First-principles data

When a shorted capacitor of wurtzite Al0.67Sc0.33N (0001) between Al(111) electrodes (8 cation planes thick, ordered alloy with zigzag chains of the rarer cation, fcc Al strained to fit the film, abrupt single-domain model, with 1/3 N removed and 1/3 O added for each outermost cation at its top interface, polarized toward the top interface, at the interface that the polarization points away from) is calculated with r2SCAN+rVV10 (remark: not checked against measurements; an electrode reconstructed), the areal density of contacts from the film's N to the electrode's Al is 10.9 per nm², the shortest length of contacts from the film's N to the electrode's Al is 1.93 Å, the mean length of contacts from the film's N to the electrode's Al is 1.95 Å, the areal density of contacts from the film's Sc to the electrode's Al is 14.5 per nm², the shortest length of contacts from the film's Sc to the electrode's Al is 2.94 Å and the mean length of contacts from the film's Sc to the electrode's Al is 3.23 Å.